Crystal	Symmetry	System	Theory	E(ε) − E(0) [meV/atom]	Mean in-plane stress σ_∥ (positive = tensile) [GPa]
HfSi5C6	R3	+3% biaxial strain in the (0001) plane, other dimensions held	PBEsol	31.83	14.38